Calculated properties

Task: estimate the r²SCAN+rVV10 result for Fm-3m PbS(100) grown on F-43m AlP(110).
Answer: work of separation 0.72 J/m², shortest distance across 2.25 Å and interface dipole -0.90 eV